* La2Si3O9 (C2/m), (11-2) facet, outermost layer O, subsurface O and 2 O, from the bulk band edges: r²SCAN valence band maximum below the vacuum level 7.2 eV
* LaBiAl2O6 (Imm2), (130) facet, outermost layer a half-occupied layer of LaO, subsurface O, from the bulk band edges: HSE06 valence band maximum below the vacuum level 6.4 eV